DFT results

Q: What does rev-vdW-DF2 give for RhCl(CO) on N/Rh(111) at an N precoverage of 6.0 atoms/nm² (1.01 nm² cell) (remark: the layer has a lower arrangement that the search missed)?
A: The shortest bond from adsorbate Rh to surface Rh is 2.60 Å, the shortest bond from adsorbate Cl to surface Rh is 2.39 Å, the Rh-C bond length within the adsorbate is 1.87 Å, the C-O bond length within the adsorbate is 1.15 Å and the Rh-Cl bond length within the adsorbate is 2.35 Å.